First-principles data

compound; symmetry; system; method; remark; result
L12 TiNi₃; #221; -; DFT (PBEsol); -; "electronic density of states near the Fermi level (within about 0.2 eV) 0.452 states/eV per atom; mean Fermi speed 1.979 10⁵ m/s; Hill shear modulus 109.4 GPa; VRH Young's modulus 280.8 GPa; c11 323.5 GPa; c12 162.9 GPa"
BiSbO4; Cmc21; -; DFT (r2SCAN); -; directionally averaged hole effective mass (harmonic mean) 1.827 mₑ
rhombohedral ScNbC₂; #166; in the TiNbC₂ lattice; DFT (PBEsol); -; "e-ph resistivity at 300 K (I ∥ ab) 13.36 uOhm cm; c-axis ρ_e-ph at 300 K 11.80 uOhm cm; electron-phonon coupling strength λ 0.178; electronic mean free path at T = 300 K 22.20 nm"
orthorhombic MgZn₃TeS₂Se; #38; -; DFT (r2SCAN); -; "mass density 4.367 g/cm³; mean nearest-neighbor separation 2.431 Å; cell length a 4.022 Å; lattice constant b 8.156 Å; unit cell dimension c 11.39 Å; mean S–neighbor distance (4 nearest neighbors) 2.403 Å"
trigonal Mg₂Hg₂Se₃Te; #156; -; DFT (PBEsol); -; "c44 11.36 GPa; Poisson's ratio (Hill) 0.369; longitudinal acoustic velocity (polycrystalline average) 3.293 km/s; polycrystalline transverse sound velocity 1.502 km/s; Debye temperature (elastic) 163.9 K"
tetragonal NaCa₂AlS₄; #121; -; DSH; -; theoretical min. direct gap 5.434 eV
Ta4CoSi; I422; -0.8% uniaxial strain along [110]; DFT (r2SCAN); -; lowest q = 0 optical phonon frequency ν_opt (minus sign if imaginary) 91.93 cm^-1
tetragonal Zr₄TiIn; #123; -; DFT (PBEsol); -; "electronic density of states near the Fermi level (within about 0.2 eV) 1.155 states/eV per atom; Hill shear modulus 35.53 GPa; VRH Young's modulus 95.39 GPa; c11 160.4 GPa; c12 51.49 GPa; c13 87.50 GPa"
tetragonal ZrWCoSi₂; #119; biaxial ε_∥ = +3%, (110) plane; hybrid DFT (HSE06); -; average volume per atom 16.1 A^3/atom
monoclinic LaScInN₃; #10; -; MACE-MPA-0 (machine-learned potential); without LO-TO splitting; top zone-centre optical mode 552 cm^-1
rhombohedral LuNiCuZn; #160; -; DFT (PBEsol); -; electrical resistivity at 300 K 12.1 uOhm cm
orthorhombic NiRh₂; #71; in the IrRh₂ lattice; DFT (r2SCAN); -; "mean nearest-neighbor separation 2.662 Å; mean bond length between the Ni site and its 12 nearest neighbours 2.693 Å"
rhombohedral HfV₂MoO₆; #146; -; vdW-DF-cx; doubtful; net magnetic moment μ 0.20 μB/atom
Ru2CuZn; P4mm; -; PET-MAD-S 1.6 (machine-learned potential); without LO-TO splitting; top zone-centre optical mode 260 cm^-1
monoclinic CsNa₂Au₃Br₆; #12; -; B1WC; -; theoretical min. direct gap 4.195 eV
tetragonal Ba₃PtO₄; #139; biaxial ε_∥ = +0.5%, (001) plane; hybrid DFT (HSE06); -; "theoretical min. direct gap 3.058 eV; strain energy 0.879 meV per atom; avg. in-plane stress (+ = tension) 1.537 GPa"